DFT results

When the reaction Co(acac)3* → Co(acac)2* + acac* on Co/Si-terminated CoSi(100) precovered with 2.6 CH3 per nm² (1.56 nm² cell, acac: acetylacetonate) is calculated with r²SCAN+rVV10//rev-vdW-DF2 (remark: the same calculation in rev-vdW-DF2 missed its lab check on clean surfaces' barriers; the surface itself rearranges; any barrier to entering the layer is left out; DFT didn't follow the whole path; an earlier saddle may be higher; the slab's lower magnetic state isn't used), the transition-state energy relative to the gas-phase reactant is -0.64 eV.